According to PET-OMAD-S (machine-learned potential), BiY2O2 in I4/mmm (+0.75% isotropic strain within the (001) plane) (remark: without LO-TO splitting) has a highest Γ-point phonon frequency of 520 cm⁻¹. According to PBEsol, Zn2La in P6/mmm (+1.5% shear, axes [1-100] and [0001]) (remark: without LO-TO splitting) has a highest Γ-point phonon frequency of 168 cm⁻¹. At the PBEsol level, AlBN2 in P-4m2 (+2% isotropic strain within the (110) plane) (remark: without LO-TO splitting) shows a highest Γ-point phonon frequency of 923 cm⁻¹. According to MACE-MPA-0 (machine-learned potential), AgNi in Cmmm (remark: without LO-TO splitting) has a highest Γ-point phonon frequency of 209 cm⁻¹. At the PBEsol level, Ga3AlAs2Bi2 in Cm (remark: without LO-TO splitting) shows a highest Γ-point phonon frequency of 341 cm⁻¹. According to CHGNet 0.3.0 (machine-learned potential), C15 Pt2Y (remark: without LO-TO splitting) has a highest Γ-point phonon frequency of 187 cm⁻¹. At the SevenNet-0 (machine-learned potential) level, TiZr2Pb3O9 in Amm2 (remark: without LO-TO splitting) shows a highest Γ-point phonon frequency of 744 cm⁻¹. According to MACE-MPA-0 (machine-learned potential), Zr5CuPb3 in P63/mcm (remark: without LO-TO splitting) has a highest Γ-point phonon frequency of 201 cm⁻¹.